Y,Ti-codoped polar orthorhombic (Pca2_1) Hf0.5Zr0.5O2 with Y on 12.5% and Ti on 6.25% of the cation sites and compensating vacancies on 3.12% of the O sites, σ = 0, Hf13Zr13Y4Ti2O62 SQS (one configuration), monodomain, direction 1 = longest axis, direction 3 = +P defined from the fluorite structure; r²SCAN (remark: not checked against measurements); elastic constant C44 72 GPa; elastic constant C55 64 GPa; elastic constant C66 84 GPa
La,Gd-codoped polar orthorhombic (Pca2_1) HfO2 with La on 3.12% and Gd on 3.12% of the cation sites and compensating vacancies on 1.56% of the O sites, σ = 0, Hf30LaGdO63 SQS (one configuration), monodomain, direction 1 = longest axis, direction 3 = +P defined from the fluorite structure; HSE (remark: not checked against measurements); elastic constant C44 93 GPa; elastic constant C55 81 GPa; elastic constant C66 119 GPa
polar orthorhombic (Pca21) Hf0.5Zr0.5O2 with Sc on 6.25% of the cation sites and F on 3.12% of the anion sites, stress-free, one quasi-random Hf15Zr15Sc2O62F2 cell, single domain, axis 1 the long one and 3 along the polarization as counted from fluorite; r²SCAN (remark: not checked against measurements); elastic constant C44 89 GPa; elastic constant C55 86 GPa; elastic constant C66 124 GPa
polar Pca2₁ HfO2 containing Be on 3.12% of cation sites together with compensating O-site vacancies on 1.56% of O sites, biaxially strained (-2%) (001) film, one Hf31BeO63 special quasi-random supercell, monodomain state, direction 1 the long axis and direction 3 the polar axis, with P measured from fluorite; GGA-PBEsol (remark: not checked against measurements); elastic constant C44 87 GPa; elastic constant C55 91 GPa; elastic constant C66 136 GPa
V,N-codoped polar orthorhombic ZrO2 (Pca2₁) with V on 12.5% of cation sites and N on 6.25% of anion sites, σ = 0, Zr28V4O60N4 SQS (one configuration), monodomain, direction 1 = longest axis, direction 3 = +P defined from the fluorite structure; LDA (remark: not checked against measurements; a more distorted form of the stress-free polar phase is lower); elastic constant C44 70 GPa; elastic constant C55 35 GPa; elastic constant C66 89 GPa
FE o-phase HfO2 (Pca2_1) containing clusters of adjacent substitutional Al atoms (12.5% of cations) and compensating O vacancies (3.12% of O sites), σ = 0, Hf28Al4O62 simulation cell, monodomain, direction 1 = longest axis, direction 3 = +P defined from the fluorite structure; r2SCAN+rVV10 (remark: not checked against measurements); elastic constant C44 92 GPa; elastic constant C55 65 GPa; elastic constant C66 120 GPa
polar Pca2₁ Hf0.5Zr0.5O2 containing Ba on 3.12% of cation sites together with compensating O-site vacancies on 1.56% of O sites, biaxially strained (+1%) (001) film, one Zr16Hf15BaO63 special quasi-random supercell, monodomain state, direction 1 the long axis and direction 3 the polar axis, with P measured from fluorite; GGA-PBEsol (remark: not checked against measurements); elastic constant C44 81 GPa; elastic constant C55 74 GPa; elastic constant C66 103 GPa
Gd,Ga-codoped polar orthorhombic (Pca2_1) ZrO2 with Gd on 6.25% and Ga on 6.25% of the cation sites and compensating vacancies on 3.12% of the O sites, σ = 0, Zr28Gd2Ga2O62 SQS (one configuration), monodomain, direction 1 = longest axis, direction 3 = +P defined from the fluorite structure; GGA-PBEsol (remark: not checked against measurements); elastic constant C44 64 GPa; elastic constant C55 48 GPa; elastic constant C66 79 GPa
Ti-doped polar orthorhombic ZrO2 (Pca2₁) with Ti on 18.8% of cation sites, σ = 0, Zr26Ti6O64 SQS (one configuration), monodomain, direction 1 = longest axis, direction 3 = +P defined from the fluorite structure; r²SCAN (remark: not checked against measurements); elastic constant C44 74 GPa; elastic constant C55 41 GPa; elastic constant C66 91 GPa
Te-doped polar orthorhombic ZrO2 (Pca2₁) with Te on 6.25% of cation sites, σ = 0, Zr30Te2O64 SQS (one configuration), monodomain, direction 1 = longest axis, direction 3 = +P defined from the fluorite structure; GGA-PBEsol (remark: not checked against measurements); elastic constant C44 81 GPa; elastic constant C55 84 GPa; elastic constant C66 113 GPa
polar orthorhombic (Pca21) HfO2, stress-free, single domain, axis 1 the long one and 3 along the polarization as counted from fluorite; GGA-PBEsol (remark: not checked against measurements); elastic constant C44 92 GPa; elastic constant C55 93 GPa; elastic constant C66 135 GPa
Hf0.5Zr0.5O2 in the polar orthorhombic Pca2_1 phase, σ = 0, Hf16Zr16O64 SQS (one configuration), monodomain, direction 1 = longest axis, direction 3 = +P defined from the fluorite structure; r²SCAN (remark: not checked against measurements); elastic constant C44 92 GPa; elastic constant C55 89 GPa; elastic constant C66 130 GPa
Si-doped polar orthorhombic ZrO2 (Pca2₁) with Si on 6.25% of cation sites, σ = 0, Zr30Si2O64 SQS (one configuration), monodomain, direction 1 = longest axis, direction 3 = +P defined from the fluorite structure; HSE (remark: not checked against measurements; the polar phase is strongly distorted); elastic constant C44 78 GPa; elastic constant C55 5 GPa; elastic constant C66 80 GPa
polar orthorhombic (Pca21) ZrO2 with Ce on 12.5% of the cation sites, (001) film at -2% biaxial strain, one quasi-random Zr28Ce4O64 cell, single domain, axis 1 the long one and 3 along the polarization as counted from fluorite; r2SCAN+rVV10 (remark: not checked against measurements); elastic constant C44 85 GPa; elastic constant C55 88 GPa; elastic constant C66 128 GPa
polar Pca2₁ Hf0.5Zr0.5O2 containing Sr on 3.12% of cation sites together with compensating O-site vacancies on 1.56% of O sites, biaxially strained (-3%) (111) film, one Zr16Hf15SrO63 special quasi-random supercell, monodomain state, direction 1 the long axis and direction 3 the polar axis, with P measured from fluorite; r²SCAN (remark: not checked against measurements); elastic constant C44 89 GPa; elastic constant C55 89 GPa; elastic constant C66 123 GPa
polar orthorhombic (Pca21) ZrO2 with Sr on 6.25% of the cation sites and compensating vacancies on 3.12% of the O sites, stress-free, one quasi-random Zr30Sr2O62 cell, single domain, axis 1 the long one and 3 along the polarization as counted from fluorite; LDA (remark: not checked against measurements); elastic constant C44 81 GPa; elastic constant C55 76 GPa; elastic constant C66 102 GPa
polar orthorhombic (Pca21) ZrO2 with Lu on 6.25% of the cation sites and compensating vacancies on 1.56% of the O sites, stress-free, one quasi-random Zr30Lu2O63 cell, single domain, axis 1 the long one and 3 along the polarization as counted from fluorite; HSE (remark: not checked against measurements); elastic constant C44 83 GPa; elastic constant C55 72 GPa; elastic constant C66 109 GPa
La,Si-codoped polar orthorhombic (Pca2_1) ZrO2 with La on 6.25% and Si on 3.12% of the cation sites and compensating vacancies on 1.56% of the O sites, σ = 0, Zr29La2SiO63 SQS (one configuration), monodomain, direction 1 = longest axis, direction 3 = +P defined from the fluorite structure; HSE (remark: not checked against measurements; the polar phase is strongly distorted); elastic constant C44 53 GPa; elastic constant C55 48 GPa; elastic constant C66 80 GPa
polar Pca2₁ ZrO2 containing Y on 6.25% of cation sites together with compensating O-site vacancies on 1.56% of O sites, biaxially strained (-1%) (111) film, one Zr30Y2O63 special quasi-random supercell, monodomain state, direction 1 the long axis and direction 3 the polar axis, with P measured from fluorite; LDA (remark: not checked against measurements); elastic constant C44 81 GPa; elastic constant C55 84 GPa; elastic constant C66 119 GPa
polar Pca2₁ Hf0.5Zr0.5O2 containing Al on 6.25% of cation sites together with compensating O-site vacancies on 1.56% of O sites, biaxially strained (-2%) (001) film, one Hf15Zr15Al2O63 special quasi-random supercell, monodomain state, direction 1 the long axis and direction 3 the polar axis, with P measured from fluorite; r²SCAN (remark: not checked against measurements); elastic constant C44 70 GPa; elastic constant C55 69 GPa; elastic constant C66 117 GPa
polar Pca2₁ ZrO2 containing Er on 6.25% of cation sites together with compensating O-site vacancies on 1.56% of O sites, σ = 0, Zr30Er2O63 SQS (one configuration), monodomain, direction 1 = longest axis, direction 3 = +P defined from the fluorite structure; GGA-PBEsol (remark: not checked against measurements); elastic constant C44 76 GPa; elastic constant C55 73 GPa; elastic constant C66 106 GPa
polar Pca2₁ Hf0.5Zr0.5O2 containing Ni on 9.38% of cation sites together with compensating O-site vacancies on 4.69% of O sites, σ = 0, Zr15Hf14Ni3O61 SQS (one configuration), monodomain, direction 1 = longest axis, direction 3 = +P defined from the fluorite structure; r2SCAN+rVV10 (remark: not checked against measurements); elastic constant C44 66 GPa; elastic constant C55 68 GPa; elastic constant C66 90 GPa
Ce-doped polar orthorhombic Hf0.25Zr0.75O2 (Pca2₁) with Ce on 6.25% of cation sites, σ = 0, Zr23Hf7Ce2O64 SQS (one configuration), monodomain, direction 1 = longest axis, direction 3 = +P defined from the fluorite structure; GGA-PBEsol (remark: not checked against measurements); elastic constant C44 81 GPa; elastic constant C55 81 GPa; elastic constant C66 117 GPa
polar orthorhombic (Pca21) HfO2 with La on 6.25% of the cation sites and compensating vacancies on 1.56% of the O sites, (001) film at +2% biaxial strain, one quasi-random Hf30La2O63 cell, single domain, axis 1 the long one and 3 along the polarization as counted from fluorite; r²SCAN (remark: not checked against measurements); elastic constant C44 82 GPa; elastic constant C55 44 GPa; elastic constant C66 88 GPa